Q: What does DFT-r2SCAN give for an In atom (bonded to 6 O; 3.68 Å from the defect) at interstitial H (charge -1; as a hydroxyl; nearest metals Ga at 2.4 Å, Ga at 2.4 Å, Ga at 2.5 Å, In at 2.7 Å and In at 2.9 Å) in amorphous oxide with a metal composition of In:Ga:Zn = 1:4:1 (remark: such values missed their lab check, which had only other elements; a learned potential made the glass; metals trap two of the electrons, and in HSE06 such forms are almost never as stable as charge +1; includes a lasting rearrangement of the glass)?
A: The indium-115 quadrupolar coupling C_Q is -82 MHz and the EFG asymmetry parameter η is 0.38.